DFT results

HSE06 predicts that S-decorated O vacancy near the interface of amorphous HfO2 on amorphous In2O3 (5.4 angstroms inside the HfO2 (amorphous) from interface 1) (remark: one site in one model; the defect moves or rebonds away from this site; this method missed its lab check) has an isotropic 33S hyperfine splitting constant of the atom bearing the most spin density, in the +5 charge state of 21.2 MHz.